DFT results

formula, space group, system, method, remark, result
alpha-arsenic telluride, -, Siᵢ center, DD-RSH-CAM, the guest may have taken a host atom's site, "distance from the Si atom to its nearest neighbour, As (charge 0) 2.40 Å"
cubic BAs, F-43m, Si on B's site, HSE06, -, "distance from the Si atom to its nearest neighbour, As (charge +1) 2.26 Å; displacement of the Si atom from the lattice site (charge +1) 0.02 Å"
CuAu-ordered AlGaAs₂, -, "Siᵢ center, alloy with an ordered atomic arrangement", r2SCAN, the guest may have taken a host atom's site, "distance from the Si atom to its nearest neighbour, As (charge +4) 2.37 Å"